Computed values

Formula & Case & Method & Remark & Result \\
\hline
the gas-phase reaction LaMe3 + H2O → LaMe2(OH) + CH4 & - & ωB97M(2)//PBE0-D3(BJ) & not checked against measurements & reaction enthalpy ΔH$_{r}$ at T = 298 K -203.3 kJ/mol \\
gas-phase reaction ZnCl(NHtBu) → ZnCl(NH2) + Me2C=CH2 & - & CCSD(T)//PBE0-D3(BJ) & not checked against measurements & reaction enthalpy ΔH$_{r}$ at T = 298 K 69.9 kJ/mol \\
gas-phase oxidative addition NbCp(CO)3 + HCl → NbHCpCl(CO)3 & - & r2SCAN-D4//ωB97X-D3(BJ) & the same calculation in ωB97M-V missed its lab check on transition metals' reaction enthalpies & enthalpy change of the reaction at 298 K -153.1 kJ/mol \\
the gas-phase reaction SiMe2(OMe)2 + HF → SiMeF(OMe)2 + CH4 & - & PBE0-D3(BJ) & - & reaction enthalpy ΔH$_{r}$ at T = 298 K -148.0 kJ/mol; ΔS of reaction at T = 298 K and p = 1 bar 2 J/(mol K) \\
gas-phase reaction Si(CH3)3(N(CH3)2) → Si(CH3)(N(CH3)2) + C2H6 & - & optB88-vdW//PBE0-D3(BJ) & not checked against measurements & reaction enthalpy Δ$_{r}$H at T = 298 K 184.6 kJ/mol \\
abstraction TiCl$_{4}$(g) + SiH$_{3}$(g) → TiCl$_{3}$(g) + SiH$_{3}$Cl(g) & - & PW6B95-D3(BJ)//ωB97X-D3(BJ) & the same calculation in ωB97M-V missed its lab check on transition metals' reaction enthalpies & enthalpy change of the reaction at 298 K -93.6 kJ/mol \\
protonolysis reaction SiH$_{2}$Cl$_{2}$(g) + (CH$_{3}$)$_{3}$CNH$_{2}$(g) → SiH$_{2}$ClNHC(CH$_{3}$)$_{3}$(g) + HCl(g) & - & CCSD(T)//ωB97X-D3(BJ) & - & enthalpy change of the reaction at 298 K 21.0 kJ/mol \\
the gas-phase reaction Cr(acac)3 + NH3 → Cr(NH2)(acac)2 + Hacac & acac: acetylacetonato & ωB97M-V//PBE0-D3(BJ) & not checked against measurements & reaction enthalpy ΔH$_{r}$ at T = 298 K 160.1 kJ/mol; Gibbs free energy change of the reaction at 298 K and 1 bar 141 kJ/mol; Gibbs free energy change of the reaction at 500 K and 1 bar 126 kJ/mol; Gibbs free energy change of the reaction at 700 K and 1 bar 110 kJ/mol \\
GeCl + HCl abstraction channel of the gas-phase H + GeCl$_{2}$ reaction & - & r2SCAN-D4//ωB97X-D3(BJ) & - & enthalpy change of the reaction at 298 K -17.3 kJ/mol \\
gas-phase protolysis Ta((CH3)3CN)(N(CH3)2)3 + HCl → Ta((CH3)3CN)(N(CH3)2)2Cl + HN(CH3)2 & - & PW6B95-D3(BJ)//ωB97X-D3(BJ) & the same calculation in ωB97M-V missed its lab check on transition metals' reaction enthalpies & enthalpy change of the reaction at 298 K -93.9 kJ/mol \\
gas-phase reaction Al(CH3CH(CH2)CH3)I2 → AlHI2 + CH3C(CH2)CH3 & - & r2SCAN+rVV10//PBE0-D3(BJ) & the same calculation in ωB97M-V missed its lab check & reaction enthalpy Δ$_{r}$H at T = 298 K 118.6 kJ/mol \\
GaF$_{3}$ + Si$_{2}$H$_{6}$ → GaHF$_{2}$ + SiH$_{3}$SiH$_{2}$F (gas-phase ligand exchange) & - & PW6B95-D3(BJ)//ωB97X-D3(BJ) & not checked against measurements & enthalpy change of the reaction at 298 K -64.6 kJ/mol \\
Al(CH$_{3}$)$_{2}$Cl + AlH$_{3}$ → AlH(CH$_{3}$)Cl + AlH$_{2}$(CH$_{3}$) (gas-phase ligand exchange) & - & ωB97M-V//ωB97X-D3(BJ) & not checked against measurements & enthalpy change of the reaction at 298 K 4.1 kJ/mol; reaction free energy ΔG at 100 °C and 1 bar -4.0 kJ/mol; reaction free energy ΔG at 200 °C and 1 bar -6.2 kJ/mol; reaction free energy ΔG at 300 °C and 1 bar -8.4 kJ/mol; reaction free energy ΔG at 400 °C and 1 bar -10.7 kJ/mol \\
gas-phase reaction Ir(cod)Cp → Ir(cyclo[CH2CH2CHCHCH2CHCHCH])Cp + H & cod: 1,5-cyclooctadiene & r2SCAN+rVV10//PBE0-D3(BJ) & not checked against measurements & reaction enthalpy Δ$_{r}$H at T = 298 K 359.5 kJ/mol \\
the gas-phase reaction Bi(OMe)3 + H2O → Bi(OH)(OMe)2 + MeOH & - & r2SCAN-D4//PBE0-D3(BJ) & not checked against measurements & reaction enthalpy ΔH$_{r}$ at T = 298 K 1.1 kJ/mol \\
gas-phase reaction SiI(CH3)3 → C2H6 + SiICH3 & - & optB88-vdW//PBE0-D3(BJ) & not checked against measurements & reaction enthalpy Δ$_{r}$H at T = 298 K 220.2 kJ/mol \\